First-principles data

crystal, space group, theory, result
In6Ir4La, "I-42m, #121", r2SCAN, mean Bader charge (La) 1.54 e; mean Bader charge (Ir) -1.16 e; mean Bader charge (In) 0.52 e
YGe2, "Cmmm, #65", r2SCAN, colour CIELAB (L*) 75; colour CIELAB (a*) 6; colour CIELAB (b*) 3; colour CIELAB (C*) 6